Simulation summary

Calculations on strontium calcium nitride (SrCaN$_{4}$) (C2, no. 5) with PET-MAD-S 1.6 (machine-learned potential) yield an arithmetic mean of the Voigt and Reuss shear moduli of 26.75 GPa, a Young's modulus E in the Hill approximation of 69.93 GPa and an isotropic Poisson ratio (VRH) of 0.307.